r2SCAN meta-GGA predicts that the Vac(Hf)× defect in Hf1 Mg3 Pd4 [P4/mmm] (32-atom supercell) has an average outward movement of the atoms coordinating the defect site of 0.011 Å and a largest host-atom relaxation distance of 0.119 Å.

r2SCAN meta-GGA gives C9 Ge5 Si2 [Pm] a mean density of states in a window of roughly ±0.4 eV centred on E_F of 0.160 states/eV per atom.

HSEsol gives β-LiAlH₄(001) (film 5.2 angstroms in thickness) an electron affinity of 1.85 eV.

PET-OMAD-S (machine-learned potential) gives Mg substituting for Zn (next to 4 Ru and 8 Zn) in RuAg2Zn5 [C2/m] (1 in 20) (remark: doubtful: the cell isn't fully relaxed) an energy of substitution of -0.04 eV.

r2SCAN meta-GGA predicts that the P(S) defect in Bi1 Ca2 S1 [R3̄m] (1-in-7 replacement) (remark: doubtful: the average over energy may be far from the value at the Fermi level itself, and can even change the other way) has a mean density of states in a window of roughly ±0.4 eV centred on E_F of 0.130 states/eV per atom.

GGA-PBEsol gives Fe1 Nb2 O6 [C2/m] a formation energy from the elements of -2.32 eV per atom.

HSE06 hybrid DFT predicts that B1 Pd6 Y2(0001) [R3̄m] (film 18.5 angstroms in thickness) has a computed energy gap of 0.00 eV.

r2SCAN meta-GGA predicts that a neutral As vacancy (site 1 of 2) in Y8SiAs4S3 [R-3m] (32-atom cell) has an average outward movement of the atoms coordinating the defect site of 0.036 Å and a largest host-atom relaxation distance of 0.038 Å.

GGA-PBEsol predicts that As1 Ba1 Na3 Sb2 Sr2 [Amm2] has a computed energy gap of 0.93 eV.

HSE06 hybrid DFT gives the Znᵢ× defect in Ga1 Zn1 Zr4 [I422] (24-atom supercell) a mean density of states in a window of roughly ±0.4 eV centred on E_F of 0.662 states/eV per atom.

r2SCAN+rVV10 gives the Vac(S)× defect (next to 1 Au and 3 Cr) in Au1 Cr4 Ga1 S8 [F4̄3m] (relative to the pure elements, supercell of 28 atoms) (remark: not the ground state) a defect formation energy of 3.36 eV.

r2SCAN meta-GGA gives B4 Pd5 Pt1 [C2] a speed of sound (shear waves, polycrystal) of 2.443 km s⁻¹ and a Debye temperature Θ_D from the average sound velocity of 356.6 K.